A neutral V_Ni center in Fe4Co2PtNi (space group P4/mmm, No. 123) (32-atom cell, from the pure elements) was studied in MACE-MPA-0 (machine-learned potential), where its defect formation energy equals 1.84 eV.

A La_Gd center in GdSn3 (space group P4/mmm, No. 123) (1 in 8) was studied in DFT-PBEsol, where its lattice constant a equals 4.656 Å, its lattice constant c equals 4.663 Å, its mean distance from the doped site to its 12 nearest neighbours equals 3.328 Å and its change in volume per atom equals 0.737 %.

Within DFT-PBEsol, Sn6TeSe3S4 (space group P1, No. 1) is found to have a density of 5.356 g/cm³, a mean distance to the nearest neighbour of 2.727 Å, a lattice constant a of 7.782 Å, a lattice constant b of 7.798 Å, a lattice constant c of 7.852 Å and a mean distance from Te to its 5 nearest neighbours of 3.061 Å.

Within r²SCAN+D3(BJ)-ATM, a neutral V_O center (site 4 of 6) in MgCdZn4O6 (space group Pm, No. 6) (24-atom cell, from the pure elements) is found to have a defect formation energy of 2.84 eV.

The (10-10) surface of Nb2Ru (space group P-3m1) (3.9 Å film) was studied in hybrid DFT (HSE06), where its work function equals 4.01 eV.

Within r²SCAN+D3(BJ)-ATM, Ag5Al3(11-20) surface (space group R3m, No. 160) (4.4 Å film) is found to have a density of states within about 0.2 eV of the Fermi level of 0.470 states/eV per atom.

YNb2B6(10-10) surface (space group P6/mmm, No. 191) (18.8 Å film) was studied in DFT-PBEsol, where its density of states within about 0.2 eV of the Fermi level equals 0.245 states/eV per atom.

Within SCAN+rVV10, a neutral O_i center in uraninite (urania) (24-atom cell) (remark: doubtful) is found to have a density of states within about 0.4 eV of the Fermi level of 1.343 states/eV per atom and a spin polarisation near the Fermi level of 98.76 %.

Within TPSS, a free-standing 2D crystal of chromium triiodide (CrI3) is found to have a largest spin moment on one atom of 3.049 μB.

An Au_Pd center in Zr2PdAl3 (space group P63/mmc, No. 194) (1 in 6) was studied in PET-OMAD-S (machine-learned potential), where its substitution energy equals 0.41 eV.

Within MVS, the (11-20) surface of Ba2CuZn (space group R3m) (8.9 Å film) is found to have a work function of 2.37 eV.

A (001) film of ScGe (about 10 Å thick) was studied in hybrid DFT (HSE06), where its work function equals 2.72 eV.

A neutral V_O center (site 3 of 3) in EuMoO4Cl (space group C2/m, No. 12) (28-atom cell, from the pure elements) was studied in DFT (r2SCAN), where its defect formation energy equals 1.96 eV.

CsAuCdSe2 (space group C2/m) was studied in hybrid DFT (HSE06), where its calculated widest gap near the Fermi level equals 2.707 eV and its calculated gap between filled and empty levels equals 2.707 eV.

A neutral V_Rb center in CsRbNa2Se2 (space group P4mm, No. 99) (24-atom cell, from the pure elements) was studied in DFT (r2SCAN), where its defect formation energy equals 2.98 eV.

Within MACE-MPA-0 (machine-learned potential), Rb4Cu3AuO8 (space group Cm) is found to have a volume of 20.9 Å³ per atom.